DFT results

ordered Sn0.5Ge0.5O2 (P2/c, no. 13), -1.2% biaxial strain in the (100) plane by PBEsol => static dielectric constant 14.1
NbMoS2Se2 (P-6m2), -3% biaxial strain in the (0001) plane by rev-vdW-DF2 => a 3.214 Å, unit cell dimension c 12.66 Å, volumetric mass density 6.026 g/cc, ⟨dNN⟩ 2.489 Å, distance from niobium to the closest atom in its first coordination shell 2.454 Å, longest Nb bond length in the first coordination shell 2.454 Å
L12 LaTl3 (Pm-3m, no. 221) by WC => volume 27.5 A^3/atom
BaHfTi2O7 (barium hafnium titanium oxide) (Imma, no. 74) by PBEsol => formation energy per atom -3.11 eV/atom
intermetallic Co5Rh (Pmm2, no. 25) by PBE (remark: without LO-TO splitting) => top zone-centre optical mode 289 1/cm
zinc-blende Si0.5Ge0.5 (F-43m, no. 216) by PBE => Hill shear modulus 55.82 GPa, E_VRH 133.7 GPa, C11 130.0 GPa, C12 45.57 GPa, C44 67.30 GPa
Sr3As4 (Fdd2) by r2SCAN => formation energy per atom -1.16 eV/atom
Sr2HfSnO6 (I4/m), +2% uniaxial strain along [110], other dimensions held by r2SCAN => computed minimum direct band gap 4.752 eV
Hg4GaVO8 (mercury gallium vanadium oxide) (F222, no. 22), +1.8% shear strain between [001] and [010] by PBE+D3(BJ) (remark: doubtful: the differences between the cells may be largely numerical noise or rounding) => conduction-band effective mass 0.42 m_0
diamond-cubic Ge (Fd-3m) by GFN1-xTB (tight binding) => empirical-model Hv 5.191 GPa, vL (polycrystal) 4.831 km s⁻¹, isotropic aggregate VS 2.637 km s⁻¹, θD from the mean sound velocity 301.9 K [observed: microindentation hardness 800 kgf/mm² (single crystal), longitudinal speed of sound 5.5 km/s (single crystal), transverse speed of sound 3.26 km/s, Debye temperature 370 K (diamond)]
Fe2CoNiB4 (iron cobalt nickel boride) (Pm, no. 6), +1% biaxial strain in the (001) plane by PBE => density of states within about 0.2 eV of the Fermi energy 0.500 states/eV per atom, spin polarisation in the vicinity of the Fermi level -57.00 %, largest on-site spin moment 0.791 Bohr magnetons, energy relative to the unstrained structure 1.995 meV atom⁻¹, average in-plane normal stress (+ tensile, − compressive) 3.855 GPa
Fe2PdNiB2 (iron palladium nickel boride) (Cm, no. 8) by PET-OMat-S (machine-learned potential) => lowest Γ-point phonon frequency excluding acoustic modes (imaginary reported as negative) 93.05 1/cm
intermetallic CoCuAg2 (P4/mmm, no. 123) by LDA => density of states within about 0.2 eV of the Fermi energy 0.899 states/eV per atom, mean carrier speed at the Fermi energy 3.200 10⁵ m/s, spin polarisation in the vicinity of the Fermi level -67.58 %, largest on-site spin moment 1.631 Bohr magnetons
HgIn2As2Br2 (C2) by PBE => distance from bromine to the closest atom in its first coordination shell 2.717 Å, longest Br bond length in the first coordination shell 2.873 Å
GeSiO4 (P-3m1), at 2 GPa by PBE => conduction-band effective mass 0.48 m_0
RhSi (rhodium silicide) (P21/c, no. 14), -1.5% biaxial strain in the (001) plane by PBE => density of states within about 0.2 eV of the Fermi energy 0.104 states/eV per atom, average in-plane normal stress (+ tensile, − compressive) -5.586 GPa
LiTl2InF6 (Fm-3m), +2% uniaxial strain along [001] by PBE => energy relative to the unstrained structure 0.169 meV atom⁻¹, tension-positive uniaxial stress 0.213 GPa
intermetallic MoFeAl6 (C2/m, no. 12) by MACE-MPA-0 (machine-learned potential) => volume 14.1 A^3/atom
K2AgTaS4 (potassium silver tantalum sulfide) (Fddd, no. 70) by HSE06@PBE => computed minimum direct band gap 3.640 eV
Ti2Te2P, two-dimensional (2D) nanosheet by r2SCAN => a 3.649 Å, ⟨dNN⟩ 2.605 Å, thickness d from the bottommost to the topmost atom 6.276 Å
TlGaO2 (thallium gallium oxide) (Fd-3m, no. 227), at 5 GPa by LDA => volume 16.8 A^3/atom
Ge2SbBiTe5 (P3m1, no. 156) by LDA => hole effective mass (harmonic mean over directions) 0.058 m_0
cuprite Cu2O, +3% uniaxial strain along [111], other dimensions held by GW (G0W0 from PBE) (remark: doubtful: the result may have an error that comes from the set-up or the analysis) => computed minimum direct band gap 1.205 eV [observed: unstrained Cu2O (Pn-3m): band gap 2.02 eV]
ZnPb3 (Fm-3m) by PBE => computed E_gap 0.00 eV